We ran HSE06 on a neutral I vacancy (V_I) in RbI (rock-salt, charge state 0, unpaired electrons: 1) (remark: this method missed its lab check) and found that its formation energy with the chemical potential set to half the energy of a free I2 molecule is 3.81 eV.

We ran r²SCAN+U on a (111) slab of ReO3-type FeF₃ (Pm3̄m) (a half layer of F termination above Fe, from the bulk band edges) and found that its electron affinity χ is 7.0 eV.